With HISS, we obtain for Ag₂ZnSnSTe₃ (space group Cm, monoclinic) a calculated direct band gap of 0.861 eV and a hole eff. mass (directional harmonic avg.) of 0.265 m_0. Calculations on NaCaAt₃ (space group P6₃/mmc, hexagonal) (under 3 GPa) with r²SCAN+D4 yield an average volume per atom of 40.1 A^3/atom. With SevenNet-l3i5+D3(BJ) (machine-learned potential), we obtain for rhombohedral Bi2Te3 (space group R-3m) (+1.5% uniaxial strain along [11-20]) a lowest optical phonon frequency at Γ (imaginary shown as negative) of 38.06 1/cm. Calculations on InGeSb2 (space group R-3m) with HISS yield a lowest optical phonon frequency at Γ (imaginary shown as negative) of 72.94 1/cm. Calculations on CsRbAu2Br2F4 (space group Cm) with HSE (remark: doubtful) yield a hole eff. mass (directional harmonic avg.) of 2.806 m_0. Calculations on AuSn (space group P2₁/m, monoclinic) with GGA-PBEsol yield an E_f of -0.19 eV/atom. Experiment gives AuSn (hexagonal, P63/mmc) a formation enthalpy of -30.5 kJ/mol (298 K). With r²SCAN, we obtain for Ta5Rh (space group P4/mmm) an average volume per atom of 17.3 A^3/atom. With r²SCAN, we obtain for Hf₂ScN (space group P6₃/mmc, hexagonal) (uniaxial strain ∥ [112̄0]: -2.4%) a lowest optical phonon frequency at Γ (imaginary shown as negative) of 39.20 1/cm.